formula; space group; theory; first-step weight loss due to O2 release [%]
Sr4Mn3O10; Cmce; r2SCAN+U; 2.0